First-principles data

formula & system & theory & remark & result \\
\hline
dissociation of adsorbed CH$_{3}$CH$_{2}$CH$_{3}$ into adsorbed CH$_{3}$CHCH$_{3}$ and H on Mo/Si-terminated tetragonal MoSi$_{2}$(110) & - & optB88-vdW//rev-vdW-DF2 & the same calculation in rev-vdW-DF2 missed its lab check & transition-state energy relative to the adsorbed reactant 1.06 eV; transition-state level on the energy profile, with the gas-phase reactant as zero 0.52 eV \\
reaction Ru(dmbd)(CO)3* → Ru(CO)3* + dmbd* on Ru(0001) precovered with 7.5 NH per nm² & 1.59 nm² cell, dmbd: 2,3-dimethylbutadiene & rev-vdW-DF2 & this method missed its lab check on clean surfaces' barriers; a lower path may have been missed; only an estimate, as no saddle converged & transition-state energy relative to the adsorbed reactant 1.28 eV; transition-state level on the energy profile, with the gas-phase reactant as zero -1.68 eV \\
reaction Si(CH3)(OC(CH3)(CHC(CH3)(O)))* → acac* + SiCH3* on Mo(110) & acac: acetylacetonate & r2SCAN+rVV10//rev-vdW-DF2 & the same calculation in rev-vdW-DF2 missed its lab check & transition-state energy relative to the adsorbed reactant 0.06 eV \\
reaction cyclo[C(CH3)(O)CHCHCHCH]* → (MeCp)* + O* on Rh(211) & - & RPBE//rev-vdW-DF2 & - & transition-state energy relative to the adsorbed reactant 0.57 eV \\
reaction Al(iPr-amd)(C2H5)2* → Al(iPr-amd)(C2H5)* + C2H5* on Al-terminated θ-CuAl2(001) & iPr-amd: N,N'-diisopropylacetamidinate & r2SCAN+rVV10//rev-vdW-DF2 & the same calculation in rev-vdW-DF2 missed its lab check & transition-state energy relative to the adsorbed reactant 0.73 eV; transition-state level on the energy profile, with the gas-phase reactant as zero -0.41 eV \\
TiI$_{2}$* → TiI* + I* on N/Ti-terminated TiN(100) & - & r2SCAN+rVV10//rev-vdW-DF2 & the same calculation in rev-vdW-DF2 missed its lab check; the saddle has no imaginary mode on a rigid slab & transition-state energy relative to the adsorbed reactant 1.36 eV \\
Al(CH$_{3}$)Br$_{2}$* → Al(CH$_{3}$)Br* + Br* on Al/Sc-terminated Al$_{3}$Sc(111) & - & r2SCAN+rVV10//rev-vdW-DF2 & the same calculation in rev-vdW-DF2 missed its lab check & transition-state energy relative to the adsorbed reactant 0.12 eV; transition-state level on the energy profile, with the gas-phase reactant as zero -1.85 eV \\
*HCOO → *CO$_{2}$ + *H over W(110) & - & r2SCAN+rVV10//rev-vdW-DF2 & the same calculation in rev-vdW-DF2 missed its lab check & transition-state energy relative to the adsorbed reactant 0.68 eV \\
reaction Cu(cyclo[CCHCHCHCH])(P(CH3)3)* → Cu(P(CH3)3)* + cyclo[CCHCHCHCH]* on Cu(111) & - & rev-vdW-DF2 & this method missed its lab check; the top lies below the separated reactants or products & transition-state energy relative to the adsorbed reactant 0.72 eV \\
decomposition of adsorbed SiIN(C(CH$_{3}$)(NCH$_{3}$))(CH$_{3}$) to adsorbed SiN(C(CH$_{3}$)(NCH$_{3}$))(CH$_{3}$) and adsorbed I over Ni-terminated δ-Ni$_{2}$Si(100) (indexed with b < a < c) & - & optB88-vdW//rev-vdW-DF2 & the same calculation in rev-vdW-DF2 missed its lab check; an adsorbate has partly split & transition-state energy relative to the adsorbed reactant 0.04 eV \\
reaction AlCpCl2* → AlCpCl* + Cl* on Al/Ni-terminated NiAl(110) & - & rev-vdW-DF2 & this method missed its lab check & transition-state energy relative to the adsorbed reactant 0.34 eV; transition-state level on the energy profile, with the gas-phase reactant as zero -1.33 eV \\
reaction CN* → C* + N* on N-terminated ε-TaN(10-11) & - & rev-vdW-DF2 & this method missed its lab check & transition-state energy relative to the adsorbed reactant 2.24 eV \\
*CHCHCHCHCCHC → *CCHCHCHCCHC + *H over Ir(111) & - & r2SCAN+rVV10//rev-vdW-DF2 & the same calculation in rev-vdW-DF2 missed its lab check & transition-state energy relative to the adsorbed reactant 0.43 eV \\
reaction Mo((CH3)3CN)* → Mo* + (CH3)3CN* on Mo/N-terminated β-Mo2N(001) & - & optB88-vdW//rev-vdW-DF2 & the same calculation in rev-vdW-DF2 missed its lab check; the program warned about an electronic state; the barrier may be too low, as DFT didn't follow the whole path & transition-state energy relative to the adsorbed reactant 1.00 eV \\
the reaction AlCpCl* → Al(Cp)* + Cl* on Al/Ir-terminated IrAl(110) & - & r2SCAN+rVV10//rev-vdW-DF2 & the same calculation in rev-vdW-DF2 missed its lab check & transition-state energy relative to the adsorbed reactant 1.43 eV \\
CH$_{3}$CHC(ads) → CH$_{2}$CHC(ads) + H(ads) on Si-terminated TaSi$_{2}$(10-12) & - & rev-vdW-DF2 & this method missed its lab check & transition-state energy relative to the adsorbed reactant 1.00 eV \\
CH$_{3}$CH$_{2}$CC* → CH$_{3}$CHCC* + H* on Co/Si-terminated CoSi$_{2}$(110) & - & r2SCAN+rVV10//rev-vdW-DF2 & the same calculation in rev-vdW-DF2 missed its lab check & transition-state energy relative to the adsorbed reactant 0.88 eV \\
reaction Ti(CH3)Cp2* → Ti(CH3)(Cp)* + (Cp)* on Si-terminated C54-TiSi2(111) & - & optB88-vdW//rev-vdW-DF2 & the same calculation in rev-vdW-DF2 missed its lab check; a much lower path may exist; DFT didn't follow the whole path & transition-state energy relative to the adsorbed reactant 1.45 eV \\
bond scission in CCHCHC* to give CHCHC* and a carbon adatom on the Al-terminated (110) facet of γ-TiAl & - & r2SCAN+rVV10//rev-vdW-DF2 & the same calculation in rev-vdW-DF2 missed its lab check; the slab's lower magnetic state isn't used & transition-state energy relative to the adsorbed reactant 1.54 eV \\
CH$_{3}$F* → CH$_{3}$* + F* on Al/Rh-terminated RhAl(110) & - & RPBE//rev-vdW-DF2 & the reactant is unbound in this method, so this means little & transition-state energy relative to the adsorbed reactant 0.82 eV \\